[SOGGA] CaRu2S5O (space group Cm, #8): density of states within about 0.4 eV of the Fermi level = 0.447 states/eV per atom
[DFT-r2SCAN] Fr3Cu3As2 (space group R-3m, #166), neutral hydrogen interstitial (H_i), 32-atom simulation cell: largest shift of a host atom = 0.471 Å
[rVV10] BiInSb2Se6 (space group Cm, #8), 2D form, thickness 1 layer: electron effective mass = 0.16 electron masses
[MACE-MPA-0 (machine-learned potential)] WFe3 (space group Pm-3m, #221): volume = 11.6 Å³ per atom
[DFT (LDA)] TiRu2Ni3Al4, (110) surface slab, ca. 8 Å thick, outermost aluminum exchanged for platinum: density of states within about 0.2 eV of the Fermi level = 0.826 states/eV per atom
[DFT (LDA)] CdGe2O5 (space group P-1), Au substituting for Cd, 1 in 4: net spin moment of the cell = 1 μB, largest spin moment on one atom = 0.495 μB
[OFR2] Ti5Ru6Zn (space group Immm, #71), neutral antisite zinc on the ruthenium sublattice (Zn_Ru) (next to 6 Ru, 6 Ti and 2 Zn), 24-atom simulation cell: density of states within about 0.4 eV of the Fermi level = 0.406 states/eV per atom
[DFT-PBEsol] HfZr2N(100) (space group Cmc21, #36), 8.0-Å-thick slab: work function = 3.14 eV
[rMS-RPBEl] HfZrSe3Te (space group C2/m), neutral Se vacancy (next to 2 Hf and 1 Zr), 36-atom cell, from the pure elements (remark: doubtful: it includes the strain energy of another functional's geometry): formation energy = 2.52 eV
[DFT-HSE06] Sr2Cu2CoO2Se2(100) (space group I4/mmm, #139), 3.9-Å-thick slab: density of states within about 0.2 eV of the Fermi level = 0.185 states/eV per atom, spin polarisation near the Fermi level = -53.10 %, largest spin moment on one atom = 2.425 μB
[HSE06+D3(BJ)] HfSe3 (space group P21/m), Pt substituting for Se (site 1 of 3), 1 in 24: computed widest gap near the Fermi level = 0.732 eV, computed gap between filled and empty levels = 0.732 eV; vs experiment: undoped HfSe3 (ZrSe3 type, P21/m): optical gap 1.02 eV (diffuse reflectance spectroscopy)
[r²SCAN+SOC] MgPt5Pd2(100) (space group I4/mmm, #139), 3.9-Å-thick slab: work function = 5.08 eV
[r²SCAN+SOC] TaMoS3Se (space group P-3m1, #164), neutral selenium-site vacancy (V_Se), 36-atom simulation cell: density of states within about 0.4 eV of the Fermi level = 0.269 states/eV per atom
[TM] CsScS2 (space group R-3m, #166), scandium-site lead (Pb_Sc), 1 of 7 replaced: net spin moment of the cell = 1 μB, largest spin moment on one atom = 0.163 μB
[r²SCAN50] Mg2GeO4 (space group Fd-3m, #227), oxygen-site sulfur (S_O), 1 of 32 replaced: computed widest gap near the Fermi level = 7.450 eV, computed gap between filled and empty levels = 7.450 eV; vs experiment: Mg2GeO4 (spinel, Fd-3m): optical gap 5.1 eV (film, spectroscopic ellipsometry)
[DFT-r2SCAN] MgPb3Sn2Te6 (space group P-1, #2), neutral lead-site vacancy (V_Pb) (site 2 of 2), 36-atom simulation cell: computed widest gap near the Fermi level = 0.862 eV, computed gap between filled and empty levels = 0.000 eV
[r²SCAN+rVV10] ordered LaNiGe0.5Si0.5 (space group P4mm, #99), silicon-site indium (In_Si), 1 of 4 replaced: density of states within about 0.4 eV of the Fermi level = 0.739 states/eV per atom
[DFT-PBEsol] Zr3Ge (space group I-4, #82), zirconium-site niobium (Nb_Zr) (13-fold site), with 8.33% niobium: density of states within about 0.4 eV of the Fermi level = 0.938 states/eV per atom
[optPBE-vdW] Nb2MoCo(110) (space group Fm-3m, #225), 4.4-Å-thick slab: magnetic moment = 0.08 μB per atom
[HSEsol] Mn3Sn, (10-10) surface slab, roughly 9 angstroms thick: magnetic moment = 2.72 μB per atom
[DFT-HSE06] ZrCu3 (space group C2/m), neutral Cu-on-Zr antisite (20-fold site), 36-atom cell, Zr-rich (remark: doubtful: it includes the strain energy of another functional's geometry): formation energy = 1.14 eV
[rVV10] Sn2InSbTe5 (space group P21, #4), antimony-site cadmium (Cd_Sb), 1 of 4 replaced: substitution energy = 0.15 eV
[DFT-r2SCAN] Ba2AgCu (space group R3m), neutral Cu vacancy, 28-atom cell, from the pure elements: formation energy = 0.27 eV
[DFT-HSE06] ordered BaMg2Sb0.5As0.5Bi (space group Cm, #8): volume = 31.8 Å³ per atom
[DFT-HSE06] LaO2(010) (space group C2/m, #12), 4.1-Å-thick slab: electron affinity = 0.89 eV
[rev-vdW-DF2] PdTeI2 (space group P21/m), sheet, 1 layer: formation energy = -0.40 eV per atom
[DFT-HSE06] RhPtGa4 (space group P4/mmm), neutral Rh vacancy, 48-atom cell, from the pure elements (remark: doubtful: it includes the strain energy of another functional's geometry): formation energy = 1.80 eV
[DFT-r2SCAN] Sc3In3TiSe8 (space group R-3m, #166), indium-site cadmium (Cd_In), 1 of 6 replaced: net spin moment of the cell = 1.031 μB, largest spin moment on one atom = 0.435 μB
[DFT (LDA)] V4CrMn (space group P4/mmm, #123), neutral antisite manganese on the vanadium sublattice (Mn_V) (next to 1 Cr, 4 Mn and 9 V), 24-atom simulation cell: density of states within about 0.4 eV of the Fermi level = 0.844 states/eV per atom
[DFT (LDA)] ordered Ge2.5Si1.5C(010) (space group Imm2, #44), 7.3-Å-thick slab: density of states within about 0.2 eV of the Fermi level = 0.208 states/eV per atom
[PBEsol+SOC] L12 MnPt3 (space group Pm-3m, #221): density of states within about 0.4 eV of the Fermi level = 0.838 states/eV per atom, largest spin moment on one atom = 3.630 μB, largest orbital moment on one atom, in size = 0.021 μB; vs experiment: ordered moment 3.6 μB (Cu3Au type, for Mn, 77 K, atomically ordered)
[r²SCAN+rVV10] Sb2S3 (space group P21/m, #11), 2D form, thickness 1 layer: hole mass (harmonic mean over directions) = 0.164 m_e